DFT-r2SCAN gives the (100) facet of monoclinic Ti₃PbO₇ (#11) (a half layer of Pb termination above O, from the bulk band edges) an electron affinity (EA) of 3.2 eV.
DFT-r2SCAN predicts that the (11-1) facet of monoclinic CuNa₂F₄ (#14) (NaF termination above F, F, NaF and 2 Cu, from the bulk band edges) has an electron affinity (EA) of 4.0 eV.